DFT results

We ran r2SCAN on an O atom (bonded to 1 In and 3 Zn; 2.56 Å from the defect) at interstitial H (charge -1; as H on metal; nearest metals Zn at 1.6 Å, In at 1.9 Å, Zn at 2.2 Å, Zn at 3.1 Å and In at 3.2 Å) in amorphous InZnO_x (In/Zn = 1/5) (remark: not checked against measurements; a learned potential made the glass; usually not the lowest form at this charge; includes a lasting rearrangement of the glass; without the cell's charged background, about 0.2 eV higher per unit of positive charge; with the core hole its sign may differ) and found that its initial-state O 1s core-level shift (CLS) from the mean O binding energy in the defect-free film is -0.06 eV and its initial-state oxygen 1s core-electron binding energy minus that of the same atom without the defect is -0.05 eV.

When the TS of the gas-phase oxygen-atom transfer IrCl(CO)2 + N2O → IrOCl(CO)2 + N2 (singlet path) is calculated with ωB97X-D3(BJ), the distance between the N and O atoms of the bond being broken is 1.66 Å, the breaking-bond N-O MBO is 0.48, the d(Ir–O) of the forming bond is 1.91 Å and the Mayer bond order of the developing iridium–oxygen bond is 0.92.